Computed values

Task: estimate the r²SCAN result for hydrogen interstitial (H_i) in amorphous In<sub>2</sub>O<sub>3</sub> (180-atom sample no. 1, Fermi level at the conduction band minimum, against ½H2) (remark: a learned potential made the glass; not checked against measurements).
Answer: formation energy at the most stable site (charge +1) -1.82 eV and formation energy at the most stable site (charge -1, counting only the hydride at -1) 1.48 eV

Task: estimate the HISS result for hydrogen interstitial defect in amorphous In-Ga-Zn oxide of metal composition In:Ga:Zn = 2:3:1 (174-atom sample no. 5, Fermi level at the conduction band minimum, against ½H2) (remark: a learned potential made the glass; not checked against measurements; includes a lasting rearrangement of the glass).
Answer: formation energy at the most stable site (charge -1, as a hydroxyl beside two trapped electrons) -0.05 eV

Task: estimate the DD-PBE0 result for hydrogen interstitial defect in amorphous In-Ga-Zn oxide of metal composition In:Ga:Zn = 2:2:1 (168-atom sample no. 3, Fermi level at the conduction band minimum, against ½H2) (remark: a learned potential made the glass; not checked against measurements).
Answer: formation energy at the most stable site (charge +1) -0.59 eV and formation energy at the most stable site (charge -1, counting only the hydride at -1) 0.42 eV

Task: estimate the HSE06 (relaxed in HSE06) result for hydrogen interstitial defect in amorphous In-Ga-Zn oxide of metal composition In:Ga:Zn = 2:1:2 (161-atom sample no. 3, Fermi level at the conduction band minimum, against ½H2) (remark: a learned potential made the glass; not checked against measurements).
Answer: formation energy at the most stable site (charge +1) -1.13 eV, formation energy at the most stable site (charge -1, counting only the hydride at -1) 0.98 eV and formation energy at the most stable site (charge -1, as a hydroxyl beside two trapped electrons) 0.35 eV

Task: estimate the r²SCAN result for an O vacancy in amorphous In-Ga-Zn oxide (In:Ga:Zn = 1:4:1) (174-atom sample no. 3, Fermi level at the conduction band minimum, against ½O2) (remark: a learned potential made the glass; not checked against measurements).
Answer: formation energy at the most stable site (charge +2) 2.74 eV and formation energy at the most stable site (charge 0) 2.85 eV

Task: estimate the r²SCAN result for hydrogen interstitial defect in a-In-W-O, In/W = 14/1 (156-atom sample no. 1, Fermi level at the conduction band minimum, against ½H2) (remark: a learned potential made the glass; not checked against measurements).
Answer: formation energy at the most stable site (charge +1) -1.58 eV and formation energy at the most stable site (charge -1, counting only the hydride at -1) 1.15 eV

Task: estimate the HSE06 (relaxed in HSE06) result for hydrogen interstitial defect in amorphous In-Ga-Zn oxide of metal composition In:Ga:Zn = 5:1:6 (162-atom sample no. 3, Fermi level at the conduction band minimum, against ½H2) (remark: a learned potential made the glass; not checked against measurements; includes a lasting rearrangement of the glass).
Answer: formation energy at the most stable site (charge -1, as a hydroxyl beside two trapped electrons) 0.04 eV

Q: What does HISS give for low-density a-InGaZnO<sub>4</sub> (4.75 g/cm³) with interstitial H (168-atom sample no. 3, Fermi level at the conduction band minimum, against ½H2) (remark: a learned potential made the glass; not checked against measurements)?
A: The formation energy at the most stable site (charge +1) is -0.92 eV and the formation energy at the most stable site (charge -1, counting only the hydride at -1) is -0.25 eV.

Q: What does r²SCAN give for interstitial H in amorphous In-Ga oxide (In:Ga = 3:1) (180-atom sample no. 8, Fermi level at the conduction band minimum, against ½H2) (remark: a learned potential made the glass; not checked against measurements)?
A: The formation energy at the most stable site (charge +1) is -1.69 eV and the formation energy at the most stable site (charge -1, counting only the hydride at -1) is 1.44 eV.

Q: What does HSE give for interstitial H in amorphous In-Ga-Zn oxide (In:Ga:Zn = 1:3:6) (mean over samples, Fermi level at the conduction band minimum, against ½H2) (remark: a learned potential made the glass; not checked against measurements)?
A: The formation energy at the most stable site (charge +1) is -0.76 eV and the formation energy at the most stable site (charge -1, counting only the hydride at -1) is 0.25 eV.

Q: What does DD-PBE0 give for hydrogen interstitial defect in a-In-Zn-O, In/Zn = 1/2 (156-atom sample no. 2, Fermi level at the conduction band minimum, against ½H2) (remark: a learned potential made the glass; not checked against measurements)?
A: The formation energy at the most stable site (charge -1, counting only the hydride at -1) is 0.60 eV and the formation energy at the most stable site (charge -1, as a hydroxyl beside two trapped electrons) is -0.16 eV.

Task: estimate the HISS result for oxygen vacancy in amorphous Ga–Zn–O (Ga:Zn = 1:2) (156-atom sample no. 2, Fermi level at the conduction band minimum, against ½O2) (remark: a learned potential made the glass; not checked against measurements).
Answer: formation energy at the most stable site (charge +2) 3.56 eV

Q: What does DD-PBE0 give for hydrogen interstitial defect in amorphous In-Ga-Zn oxide of metal composition In:Ga:Zn = 2:1:3 (162-atom sample no. 2, Fermi level at the conduction band minimum, against ½H2) (remark: a learned potential made the glass; not checked against measurements; includes a lasting rearrangement of the glass)?
A: The formation energy at the most stable site (charge -1, as a hydroxyl beside two trapped electrons) is -0.27 eV.

Q: What does HSE06 (relaxed in HSE06) give for oxygen vacancy in amorphous Ga–Zn–O (Ga:Zn = 1:1) (162-atom sample no. 6, Fermi level at the conduction band minimum, against ½O2) (remark: a learned potential made the glass; not checked against measurements)?
A: The formation energy at the most stable site (charge +2) is 3.47 eV and the formation energy at the most stable site (charge 0) is 2.77 eV.

Q: What does r²SCAN give for hydrogen interstitial defect in amorphous In-Ga-Zn oxide of metal composition In:Ga:Zn = 3:1:1 (mean over samples, Fermi level at the conduction band minimum, against ½H2) (remark: a learned potential made the glass; not checked against measurements)?
A: The formation energy at the most stable site (charge +1) is -1.48 eV and the formation energy at the most stable site (charge -1, counting only the hydride at -1) is 1.12 eV.

Task: estimate the HSE06 (relaxed in HSE06) result for hydrogen interstitial defect in amorphous In-Ga-Zn oxide of metal composition In:Ga:Zn = 1:3:2 (168-atom sample no. 1, Fermi level at the conduction band minimum, against ½H2) (remark: a learned potential made the glass; not checked against measurements).
Answer: formation energy at the most stable site (charge +1) -0.73 eV and formation energy at the most stable site (charge -1, counting only the hydride at -1) 0.36 eV